DFT results

* monoclinic MgBe₂SeS₂ in Cc, -2.4% uniaxial strain along [001]: DFT (PBEsol) (remark: without LO-TO splitting) highest optical phonon frequency at Γ 567 cm^-1